{"compound": "Co3RhSn3Ge3Te6", "space_group": "R-3", "method": "derived from AMSET without the carriers' screening of phonons (r2SCAN's bands fitted to HSE06's, with spin-orbit coupling), and from the phonons' Boltzmann equation (r2SCAN)", "maximum figure of merit zT under electron doping at 300 K based on the computed lattice thermal conductivity": 0.23}
{"compound": "CuCdAuSiTe4", "space_group": "I-4", "system": "temperature: 300", "method": "derived from AMSET without the carriers' screening of phonons (r2SCAN's bands fitted to HSE06's, with spin-orbit coupling), and from the phonons' Boltzmann equation (r2SCAN+rVV10)", "maximum figure of merit zT under electron doping at 300 K based on the computed lattice thermal conductivity": 0.33}